Calculated properties

crystal  space group  case  functional  remark  surface energy σ [J/m²]
Ag3Br2Cl2 (100)  P-1  7.8-Å-thick slab  HSE  doubtful: it includes the strain energy of another functional's geometry  0.13
NbFeNiGa  I-4m2  (100) surface, 3.8 Å film  r²SCAN+rVV10  -  2.50
LaCoAl  C2/m  (010) surface, 6.6 Å film  WC  doubtful: it includes the strain energy of another functional's geometry  1.52
scandium platinum aluminum germanide Sc2Pt4AlGe  Amm2  (010) face, 5.3-Å-thick slab  optB88-vdW  doubtful: it includes the strain energy of another functional's geometry  1.86